When gaseous PtMe2(PMe3)⁻ (doublet, anion of: dimethyl(trimethylphosphine)platinum) is calculated with ωB97X-D3(BJ), the highest Hirshfeld spin population on one methyl ligand is 0.20 and the PMe3 Hirshfeld spin population is 0.15.